{"formula": "electron attachment to an isolated Se(CF3)2 molecule with dissociation into neutral Se(CF3) and the CF3⁻ anion", "xc": "PBE0-D3(BJ)//ωB97X-D3(BJ)", "remark": "not checked against measurements", "0 K thermochemical threshold energy [eV]": 1.09}
{"formula": "the gas-phase dissociative ionization e⁻ + ZrCp(NH2)2 → Zr(NH2)2⁺ + Cp + 2 e⁻", "xc": "ωB97M-V//ωB97X-D3(BJ)", "remark": "not checked against measurements", "0 K thermochemical threshold energy [eV]": 10.58}
{"formula": "reaction GeCl3(NH2)(g) + e⁻ → GeCl3⁻(g) + NH2⁺(g) + e⁻", "xc": "B2GP-PLYP-D3(BJ)//ωB97X-D3(BJ)", "remark": "not checked against measurements", "0 K thermochemical threshold energy [eV]": 10.82}
{"formula": "gas-phase dissociative electron attachment e⁻ + SiF3(NMe2) → SiF3 + NMe2⁻", "xc": "CCSD(T)//ωB97X-D3(BJ)", "remark": "not checked against measurements", "0 K thermochemical threshold energy [eV]": 4.09}
{"formula": "gas-phase dissociative ionization e⁻ + SeCl(SMe) → SeCl + SMe⁺ + 2 e⁻", "xc": "r2SCAN-D4//ωB97X-D3(BJ)", "remark": "not checked against measurements", "0 K thermochemical threshold energy [eV]": 11.53}
{"formula": "gas-phase dissociative ionization e⁻ + SiH2Et2 → SiHEt2 + H⁺ + 2 e⁻", "xc": "PBE0-D3(BJ)//ωB97X-D3(BJ)", "remark": "not checked against measurements", "0 K thermochemical threshold energy [eV]": 17.39}
{"formula": "electron attachment to an isolated WO2(OH) molecule with dissociation into neutral WO2 and the OH⁻ anion", "xc": "r2SCAN-D4//ωB97X-D3(BJ)", "remark": "not checked against measurements", "0 K thermochemical threshold energy [eV]": 3.73}
{"formula": "gas-phase dissociative ionization e⁻ + RuCpH → RuCp⁺ + H + 2 e⁻", "xc": "r2SCAN-D4//ωB97X-D3(BJ)", "remark": "not checked against measurements", "0 K thermochemical threshold energy [eV]": 8.98}